First-principles data

Within PBEsol on HSE06 geometries, V_In in bixbyite indium sesquioxide (space group Ia-3) (charge +1, spin 1, on the In site with 6 O at a mean 2.19 Å, about C1 symmetry, nucleus: In with 6 O at 2.13 to 2.20 Å, 2.17 Å from the atom with the most spin) (remark: a lower, rearranged state exists; the state is in doubt; the isotropic part lacks core polarization) is found to have an isotropic ¹¹⁵In hyperfine coupling a of -54.5 MHz and an axial ¹¹⁵In hyperfine coupling b (A∥ = a + 2b) of 0.51 MHz. Within r²SCAN on HSE06 geometries, the (V_In–W_In) defect complex in InGaZnO4 (IGZO) (space group P2/m) (Ga and Zn ordered in rows, charge +1, spin 1/2, on the In site with 6 O at a mean 2.19 Å and the In site with 6 O at a mean 2.19 Å, about C1 symmetry, nucleus: In with 6 O at 2.13 to 2.24 Å, 5.06 Å from the atom with the most spin) (remark: the isotropic part lacks core polarization) is found to have an isotropic ¹¹⁵In hyperfine coupling a of -6.00 MHz and an axial ¹¹⁵In hyperfine coupling b (A∥ = a + 2b) of 0.26 MHz.